Calculated properties

Q: What does MACE-MPA-0 (machine-learned potential) give for AlIr2W (Fm-3m, cubic)?
A: The elastic constant C11 is 92.13 GPa, the elastic constant C12 is 350.3 GPa and the elastic constant C44 is -81.01 GPa.

Q: What does DFT-LDA give for bcc iron?
A: The magnetic moment is 2.20 μB/atom.
In the lab, it shows a saturation moment per atom of 2.22 μB (from saturation magnetisation).

Task: estimate the DFT-LDA result for C2GePb (P-6m2, hexagonal).
Answer: lowest optical phonon at the zone centre (negative if imaginary) -269.0 cm⁻¹

Task: estimate the PET-MAD-S 1.6+D3(BJ) (machine-learned potential) result for zinc metastannate (R3m, rhombohedral) (biaxial ε_∥ = +1.2%, (0001) plane) (remark: without LO-TO splitting).
Answer: highest zone-center phonon 592 cm-1

Task: estimate the r2SCAN meta-GGA result for GePb3 (P-4m2).
Answer: formation energy 0.23 eV/atom

Task: estimate the DFT (PBE) result for AsCuK2 (Cmcm, orthorhombic) (under 1.5 GPa pressure) (remark: doubtful).
Answer: static dielectric constant 10.9

Q: What does PET-OMat-S (machine-learned potential) give for HfTa2C2Si (P3m1) (+1.5% shear strain between [0001] and [1-100])?
A: The energy relative to the unstrained cell is 0.285 meV/atom and the shear stress is 0.608 GPa.

Q: What does DFT (PBEsol) give for ordered GeSe0.25S0.75 (Pm, monoclinic) (remark: doubtful: it includes the strain energy of another functional's geometry)?
A: The formation energy is -0.29 eV/atom.